Computed values

ordered Hf0.25Ti0.75O2 in Pm, No. 6, neutral O vacancy (site 8 of 8), 24-atom cell, from the pure elements | SevenNet-l3i5 (machine-learned potential) | E_f: 6.14 eV
ordered Cd0.5Zn0.5PS3 in C2, No. 5, neutral P antisite on the S site (site 2 of 3), 30-atom cell, from the pure elements | MACE-MPA-0+D3(BJ) (machine-learned potential) | E_f: 1.75 eV